DFT results

monoclinic sodium copper rhenium chloride (NaCuReCl6) (space group No. 4) by r²SCAN+rVV10 -> ΔH_f -1.13 eV atom⁻¹